Computed values

formula  system  functional  remark  result
H_O (one H on an O site) in amorphous In-Ga-Zn oxide with In:Ga:Zn = 3:1:1  per-site values, averaged  HSE06 + transition-state theory with r2SCAN prefactors  a learned potential made the glass; not checked against measurements; in r2SCAN it would probably ionise first at some sites  log10(k/s⁻¹) of the lowest-barrier metal-to-metal H hop at 100 °C, q = +1 -5.4; log10(k/s⁻¹) of the lowest-barrier metal-to-metal H hop at 250 °C, q = +1 -0.1; log10(k/s⁻¹) of the lowest-barrier metal-to-metal H hop at 400 °C, q = +1 2.9
an interstitial H2 molecule in amorphous Ga-Zn oxide (Ga:Zn = 1:1)  mean over sites beside voids  r2SCAN + transition-state theory  a learned potential made the glass; not checked against measurements  log10 of the lowest-energy-barrier H₂ hop rate per second at 100 °C (charge 0) 1.5; log10 of the lowest-energy-barrier H₂ hop rate per second at 250 °C (charge 0) 4.6; log10 of the lowest-energy-barrier H₂ hop rate per second at 400 °C (charge 0) 6.2
interstitial hydrogen in amorphous indium gallium zinc oxide (In:Ga:Zn = 4:1:1)  per-site values, averaged  HSE06 + transition-state theory with r2SCAN prefactors  a learned potential made the glass; not checked against measurements; in r2SCAN it would probably ionise first at some sites  log10(k/s⁻¹) of the lowest-barrier metal-to-metal H hop at 100 °C, q = -1 1.5; log10(k/s⁻¹) of the lowest-barrier metal-to-metal H hop at 250 °C, q = -1 4.8; log10(k/s⁻¹) of the lowest-barrier metal-to-metal H hop at 400 °C, q = -1 6.7
interstitial hydrogen in amorphous indium gallium zinc oxide (In:Ga:Zn = 2:3:1)  per-site values, averaged  HSE06 + transition-state theory with r2SCAN prefactors  a learned potential made the glass; not checked against measurements; in r2SCAN it would probably ionise first at some sites  log10(k/s⁻¹) of the lowest-barrier metal-to-metal H hop at 100 °C, q = -1 0.7; log10(k/s⁻¹) of the lowest-barrier metal-to-metal H hop at 250 °C, q = -1 4.3; log10(k/s⁻¹) of the lowest-barrier metal-to-metal H hop at 400 °C, q = -1 6.3
oxygen vacancy occupied by one hydrogen atom in amorphous InGaZnO₄ (quench rate 3 K/ps)  per-site values, averaged  HISS + transition-state theory with r2SCAN prefactors  a learned potential made the glass; not checked against measurements; in r2SCAN it would probably ionise first at some sites  common logarithm of the jump frequency in s⁻¹, lowest-barrier step from H on a metal to a hydroxyl group, charge +1, 100 °C -6.5; common logarithm of the jump frequency in s⁻¹, lowest-barrier step from H on a metal to a hydroxyl group, charge +1, 250 °C -0.8; common logarithm of the jump frequency in s⁻¹, lowest-barrier step from H on a metal to a hydroxyl group, charge +1, 400 °C 2.4
an O vacancy holding one H in amorphous In-Sn-Zn oxide (In:Sn:Zn = 3:1:2)  mean over sites  HISS + transition-state theory with r2SCAN prefactors  a learned potential made the glass; not checked against measurements; in r2SCAN it would probably ionise first at some sites  common logarithm of the jump frequency in s⁻¹, lowest-barrier step from H on a metal to a hydroxyl group, charge +1, 100 °C -4.1; common logarithm of the jump frequency in s⁻¹, lowest-barrier step from H on a metal to a hydroxyl group, charge +1, 250 °C 0.8; common logarithm of the jump frequency in s⁻¹, lowest-barrier step from H on a metal to a hydroxyl group, charge +1, 400 °C 3.6
V_O-2H complex in a-InGaZnO with In:Ga:Zn = 1:1:2  per-site values, averaged  HSE06 (relaxed in HSE06) + transition-state theory with r2SCAN prefactors  a learned potential made the glass; not checked against measurements; in r2SCAN it would probably ionise first at some sites  common logarithm of the lowest-barrier rate per second for two H on metal sites combining into H₂, q = 0, 100 °C -2.6; common logarithm of the lowest-barrier rate per second for two H on metal sites combining into H₂, q = 0, 250 °C 2.0; common logarithm of the lowest-barrier rate per second for two H on metal sites combining into H₂, q = 0, 400 °C 4.5
interstitial H in amorphous In-Ga-Zn oxide (In:Ga:Zn = 5:1:3)  mean over sites  HSE06 (relaxed in HSE06) + transition-state theory with r2SCAN prefactors  a learned potential made the glass; not checked against measurements; in r2SCAN it would probably ionise first at some sites; a larger cell would probably lower r2SCAN's barrier at some sites  log10(k/s⁻¹) of the lowest-barrier metal-to-metal H hop at 100 °C, q = -1 2.7; log10(k/s⁻¹) of the lowest-barrier metal-to-metal H hop at 250 °C, q = -1 5.7; log10(k/s⁻¹) of the lowest-barrier metal-to-metal H hop at 400 °C, q = -1 7.4
interstitial hydrogen in amorphous indium gallium zinc oxide (In:Ga:Zn = 2:1:2)  per-site values, averaged  HSE06 + transition-state theory with r2SCAN prefactors  a learned potential made the glass; not checked against measurements; only 4 of 28 sites gave a value; in r2SCAN it would probably ionise first at some sites; a larger cell would probably lower r2SCAN's barrier at most sites  common logarithm of the jump frequency in s⁻¹, lowest-barrier step from H on a metal to a hydroxyl group, charge -1, 100 °C -6.8; common logarithm of the jump frequency in s⁻¹, lowest-barrier step from H on a metal to a hydroxyl group, charge -1, 250 °C -1.0; common logarithm of the jump frequency in s⁻¹, lowest-barrier step from H on a metal to a hydroxyl group, charge -1, 400 °C 2.3
H at an interstitial site in amorphous In-Zn oxide (In:Zn = 2:1 at. ratio)  per-site values, averaged  HISS + transition-state theory with r2SCAN prefactors  a learned potential made the glass; not checked against measurements  lg(k/s⁻¹) of the lowest-barrier H⁺ hop to a different O at 100 °C, charge state +1 3.5; lg(k/s⁻¹) of the lowest-barrier H⁺ hop to a different O at 250 °C, charge state +1 6.2; lg(k/s⁻¹) of the lowest-barrier H⁺ hop to a different O at 400 °C, charge state +1 7.6
interstitial H in amorphous In-Ga oxide (In:Ga = 1:2)  mean over sites  DD-PBE0 + transition-state theory with r2SCAN prefactors  a learned potential made the glass; not checked against measurements  lg(k/s⁻¹) of the lowest-barrier H⁺ hop to a different O at 100 °C, charge state +1 3.6; lg(k/s⁻¹) of the lowest-barrier H⁺ hop to a different O at 250 °C, charge state +1 5.9; lg(k/s⁻¹) of the lowest-barrier H⁺ hop to a different O at 400 °C, charge state +1 7.5
H_O (one H on an O site) in amorphous In-Ga-Zn oxide with In:Ga:Zn = 1:2:1  per-site values, averaged  r2SCAN + transition-state theory  a learned potential made the glass; not checked against measurements; in r2SCAN it would probably ionise first at some sites  log10(k/s⁻¹) of the lowest-barrier metal-to-metal H hop at 100 °C, q = +1 -7.8; log10(k/s⁻¹) of the lowest-barrier metal-to-metal H hop at 250 °C, q = +1 -1.7; log10(k/s⁻¹) of the lowest-barrier metal-to-metal H hop at 400 °C, q = +1 1.7
O vacancy with one H inside, in amorphous InZnO (cation ratio In:Zn = 1:1)  per-site values, averaged  HSE06 (relaxed in HSE06) + transition-state theory with r2SCAN prefactors  a learned potential made the glass; not checked against measurements; only 9 of 21 sites gave a value; in r2SCAN it would probably ionise first at some sites  log10(k/s⁻¹) of the lowest-barrier metal-to-metal H hop at 100 °C, q = +1 -5.3; log10(k/s⁻¹) of the lowest-barrier metal-to-metal H hop at 250 °C, q = +1 0.1; log10(k/s⁻¹) of the lowest-barrier metal-to-metal H hop at 400 °C, q = +1 3.1
an O vacancy holding two H in amorphous Ga-Zn oxide (Ga:Zn = 1:5)  mean over sites  HSE06 + transition-state theory with r2SCAN prefactors  a learned potential made the glass; not checked against measurements  decimal logarithm of the per-second rate of the lowest-barrier step from two metal-bonded H to one metal-bonded H plus a hydroxyl group at 100 °C, charge 0 -11.5; decimal logarithm of the per-second rate of the lowest-barrier step from two metal-bonded H to one metal-bonded H plus a hydroxyl group at 250 °C, charge 0 -4.6; decimal logarithm of the per-second rate of the lowest-barrier step from two metal-bonded H to one metal-bonded H plus a hydroxyl group at 400 °C, charge 0 -0.6
an O vacancy holding two H in amorphous In-Ga-Zn oxide (In:Ga:Zn = 1:1:4)  mean over sites  HISS + transition-state theory with r2SCAN prefactors  a learned potential made the glass; not checked against measurements  log10(k/s⁻¹) of the lowest-barrier metal-to-metal H hop at 100 °C, q = 0 1.6; log10(k/s⁻¹) of the lowest-barrier metal-to-metal H hop at 250 °C, q = 0 4.8; log10(k/s⁻¹) of the lowest-barrier metal-to-metal H hop at 400 °C, q = 0 6.5
an O vacancy holding one H in amorphous In-Ga-Zn oxide (In:Ga:Zn = 1:4:1)  mean over sites  HSE06 (relaxed in HSE06) + transition-state theory with r2SCAN prefactors  a learned potential made the glass; not checked against measurements  common logarithm of the jump frequency in s⁻¹, lowest-barrier step from H on a metal to a hydroxyl group, charge +1, 100 °C -3.7; common logarithm of the jump frequency in s⁻¹, lowest-barrier step from H on a metal to a hydroxyl group, charge +1, 250 °C 1.1; common logarithm of the jump frequency in s⁻¹, lowest-barrier step from H on a metal to a hydroxyl group, charge +1, 400 °C 3.8
an O vacancy holding two H in amorphous In-Ga oxide (In:Ga = 1:5)  mean over sites  HSE06 + transition-state theory with r2SCAN prefactors  a learned potential made the glass; not checked against measurements  decimal logarithm of the per-second rate of the lowest-barrier step from two metal-bonded H to one metal-bonded H plus a hydroxyl group at 100 °C, charge 0 -1.6; decimal logarithm of the per-second rate of the lowest-barrier step from two metal-bonded H to one metal-bonded H plus a hydroxyl group at 250 °C, charge 0 2.5; decimal logarithm of the per-second rate of the lowest-barrier step from two metal-bonded H to one metal-bonded H plus a hydroxyl group at 400 °C, charge 0 4.9
oxygen vacancy in amorphous In–Ga–Zn–O (In:Ga:Zn = 5:1:6)  per-site values, averaged  DD-PBE0 + transition-state theory with r2SCAN prefactors  a learned potential made the glass; not checked against measurements  log10(k/s⁻¹) for the lowest-barrier vacancy jump at 100 °C, q = +2 5.8; log10(k/s⁻¹) for the lowest-barrier vacancy jump at 250 °C, q = +2 7.7; log10(k/s⁻¹) for the lowest-barrier vacancy jump at 400 °C, q = +2 8.9
O vacancy holding two H in amorphous In-Zn oxide (In:Zn = 1:5)  per-site values, averaged  HSE06 (relaxed in HSE06) + transition-state theory with r2SCAN prefactors  a learned potential made the glass; not checked against measurements; in r2SCAN it would probably ionise first at some sites  log10(k/s⁻¹) of the lowest-barrier metal-to-metal H hop at 100 °C, q = 0 1.9; log10(k/s⁻¹) of the lowest-barrier metal-to-metal H hop at 250 °C, q = 0 5.3; log10(k/s⁻¹) of the lowest-barrier metal-to-metal H hop at 400 °C, q = 0 7.2
interstitial hydrogen in amorphous indium gallium zinc oxide (In:Ga:Zn = 2:1:3)  per-site values, averaged  DD-PBE0 + transition-state theory with r2SCAN prefactors  a learned potential made the glass; not checked against measurements; only 10 of 28 sites gave a value; in r2SCAN it would probably ionise first at some sites; a larger cell would probably lower r2SCAN's barrier at most sites  common logarithm of the jump frequency in s⁻¹, lowest-barrier step from H on a metal to a hydroxyl group, charge -1, 100 °C 0.1; common logarithm of the jump frequency in s⁻¹, lowest-barrier step from H on a metal to a hydroxyl group, charge -1, 250 °C 3.8; common logarithm of the jump frequency in s⁻¹, lowest-barrier step from H on a metal to a hydroxyl group, charge -1, 400 °C 6.0
molecular H₂ interstitial defect in a-In₂O₃  mean of void-adjacent sites  HSE06 + transition-state theory with r2SCAN prefactors  a learned potential made the glass; not checked against measurements  log10 of the per-second rate, lowest barrier, for H₂ → metal-site H + hydroxyl at charge 0 and 100 °C 8.0; log10 of the per-second rate, lowest barrier, for H₂ → metal-site H + hydroxyl at charge 0 and 250 °C 9.1; log10 of the per-second rate, lowest barrier, for H₂ → metal-site H + hydroxyl at charge 0 and 400 °C 9.8
an O vacancy in amorphous In-Ga-Zn oxide (In:Ga:Zn = 4:2:3)  mean over sites  r2SCAN + transition-state theory  a learned potential made the glass; not checked against measurements  log10(k/s⁻¹) for the lowest-barrier vacancy jump at 100 °C, q = +2 5.3; log10(k/s⁻¹) for the lowest-barrier vacancy jump at 250 °C, q = +2 7.5; log10(k/s⁻¹) for the lowest-barrier vacancy jump at 400 °C, q = +2 8.8
interstitial hydrogen in amorphous indium gallium zinc oxide (In:Ga:Zn = 2:2:1)  per-site values, averaged  HSE06 (relaxed in HSE06) + transition-state theory with r2SCAN prefactors  a learned potential made the glass; not checked against measurements  lg(k/s⁻¹) of the lowest-barrier H⁺ hop to a different O at 100 °C, charge state +1 5.1; lg(k/s⁻¹) of the lowest-barrier H⁺ hop to a different O at 250 °C, charge state +1 7.2; lg(k/s⁻¹) of the lowest-barrier H⁺ hop to a different O at 400 °C, charge state +1 8.6
an O vacancy holding two H in amorphous In-Ga oxide (In:Ga = 3:1)  mean over sites  DD-PBE0 + transition-state theory with r2SCAN prefactors  a learned potential made the glass; not checked against measurements; in r2SCAN it would probably ionise first at some sites  log10(k/s⁻¹) of the lowest-barrier metal-to-metal H hop at 100 °C, q = 0 2.8; log10(k/s⁻¹) of the lowest-barrier metal-to-metal H hop at 250 °C, q = 0 5.8; log10(k/s⁻¹) of the lowest-barrier metal-to-metal H hop at 400 °C, q = 0 7.4